Computed values

## LuTaO4 (P21, monoclinic)
HSE06 hybrid DFT results
theoretical smallest direct gap: 4.932 eV

## HfTiIr2Si4 (Pm, monoclinic), -1% uniaxial deformation along [010]
GGA-PBEsol results
volume: 14.5 Å³ per atom